Computed values

## Sn, (110) film, about 12 Å thick, with Ge for the outermost Sn
LDA results
work function: 4.58 eV

## Cu3Sn (P63/mmc), (0001) surface, 4.3 Å film
PBE results
work function: 4.36 eV

## NiAs-type SnCu (101̄0), 14.2 Å thick
PBE+D3(BJ) results
work function: 4.22 eV

## orthorhombic PdSi (010), 13.8 Å thick
r2SCAN results
work function: 4.71 eV

## Na-Hg compound NaHg₂ (P6/mmm), (101̄1)-oriented surface, 10.7 Å thick
PBEsol results
work function: 3.40 eV

## W2Co2BP (Pmn21), (010) surface, 11.7 Å film
PBEsol results
work function: 5.04 eV

## ordered W₀.₅Mo₀.₅Si₂, (100) film, ~9 Å slab cut parallel to {110} of the tetragonal parent structure, with Ta occupying the outermost Mo sites
PBE results
work function: 4.10 eV

## indium vanadium selenide InVSe₄ (Pmn2₁), sheet, 2-layer stack
PBE+D3(BJ) results
remark: doubtful
work function: 5.43 eV

## PdNiGeSi (010) (P2₁/m), 6.9 Å thick
LDA results
work function: 4.74 eV

## hafnium tin selenide HfSnSe₄, sheet
PBEsol results
work function: 5.91 eV

## orthorhombic NiGe (Pnma), (001) surface, 8.6 Å film
LDA results
work function: 4.60 eV

## Fe-Co-Pt-Ni compound Fe₂Co₂PtNi (Amm2), (010)-oriented surface, 5.5 Å thick
PBEsol results
work function: 4.89 eV

## TiNiSi2 (Pmn21), (100) surface, 5.7 Å film
PBE results
work function: 4.42 eV

## CaFe2P2, (101) film, about 7 Å thick
PBE results
remark: doubtful
work function: 4.64 eV

## ordered FeS₀.₅Se₀.₅ (P4mm), sheet, layer number N = 1
PBEsol results
remark: doubtful
work function: 4.79 eV

## In5GaS6, Zn substituting for In (site 2 of 3) in a sheet, 1 in 15
r2SCAN results
remark: doubtful
work function: 6.20 eV